PBE0 run on ScAlN2 [P-3m1], Ti substituting for Sc (site 1 of 2), 1 in 12 finished: calculated max. energy gap near EF = 1.114 eV, calculated occupied-unoccupied gap = 0.000 eV
PBEsol run on 15R-SiC [R3m] finished: calculated max. energy gap near EF = 1.832 eV, calculated occupied-unoccupied gap = 1.832 eV; vs observed: band gap = 3.0 eV (15R, indirect)